Computed values

With r2SCAN, we obtain for orthorhombic AlMnCa₂Se₅ (Cmc2₁) a Mn 3d electron count per atom (filled states) of 5.3, an occupied Mn 3d band centre relative to EF of -3.34 eV, an Al 3p electron count per atom (filled states) of 1.7, a Se 4p electron count per atom (filled states) of 5.0 and an occupied Se 4p band centre relative to EF of -2.72 eV.
Calculations on tetragonal PtCaGeSi₂ (I4mm) with r2SCAN yield a Pt 5d electron count per atom (filled states) of 9.0, an occupied Pt 5d band centre relative to EF of -4.84 eV, a Ge 4s electron count per atom (filled states) of 1.5, an occupied Ge 4s band centre relative to EF of -9.07 eV, a Ge 4p electron count per atom (filled states) of 3.1 and an occupied Ge 4p band centre relative to EF of -3.85 eV.
Calculations on orthorhombic AlGaS₃ (Cmc2₁) with r²SCAN+rVV10 shifted to the HSE06 gap yield a refractive index along the a axis at 589 nm of 2.48, a RI at 589 nm (along b) of 2.39 and a RI at 589 nm (along c) of 2.59.
Calculations on orthorhombic nickel sulfate (NiSO₄) (Cmcm) with r²SCAN+U yield a heat of formation of -1.5 eV/atom. Measurements on NiSO4 (Cmcm) find a formation enthalpy of -872.9 kJ/mol, or -1.508 eV/atom (298.15 K).